| formula | space group | method | wire-grid extinction ratio at 365 nm [dB] | wire-grid transmittance at 365 nm [%] |
|---|---|---|---|---|
| lead diselenide (PbSe2) | P-3m1 | Meep, on r2SCAN | 17.1 | 62 |